Calculated properties

| Formula | Symmetry | Functional | Refractive index n (λ → ∞) | Optical dielectric constant | Refractive index at a wavelength of 589 nm | Long-wavelength refractive-index anisotropy | Double refraction for 589 nm light | Optical absorption edge at 1 μm⁻¹ (direct transitions only) [eV] |
|---|---|---|---|---|---|---|---|---|
| Sc2SnSe4 | C2/m | r²SCAN+rVV10 shifted to the HSE06 gap | 3.10 | 9.62 | 3.72 | 0.190 | 0.314 | 1.41 |